Simulation summary

Calculations on Zn4SnGe3N8 [#1] with TM (remark: doubtful: it includes the strain energy of another functional's geometry) yield a mixing enthalpy with respect to Pna21 ZnGeN2 and Pna21 ZnSnN2 of 11.05 meV per atom.